DFT results

When Pd_W in a-Ru46W28N26 (sample mean, one value per site) is calculated with PBEsol on r²SCAN geometries (remark: not checked against measurements; a learned potential made the glass; some hops end in hardly any well; only 2 sites gave a value; sites were chosen for an easy hop of the host's atom), the barrier to jump into a neighbouring W vacancy is 0.99 eV and the ΔE_a vs W self-diffusion, vacancy hop (barrier difference − binding) is -0.20 eV. We ran r2SCAN on Au_W in a-W39Si23N38 (sample mean, one value per site) (remark: not checked against measurements; a learned potential made the glass; sites were chosen for an easy hop of the host's atom) and found that its barrier to jump into a neighbouring W vacancy is 1.52 eV. When B on W's site in amorphous W39Si23N38 (mean over sites) is calculated with r2SCAN (remark: not checked against measurements; a learned potential made the glass; sites were chosen for an easy hop of the host's atom), the barrier to jump into a neighbouring W vacancy is 1.20 eV.